## Sc₂O₂Te [P2₁/m]
DFT (r2SCAN) results
theoretical band-gap energy: 1.31 eV

## KSr₇Bi₃Te₃ [R3]
r²SCAN+rVV10 results
volume: 36.3 Å³ per atom